compound; system; method; remark; d_min(F_ads-Hf_surf) [Å]; largest change in carbon-fluorine bond length on adsorption [Å]
bare m-HfO2(001) with adsorbed CF4; adsorbed as the whole molecule, 0.95 per square nanometre; r²SCAN+rVV10; the surface is metastable, as it has a lower form; 2.52; 0.051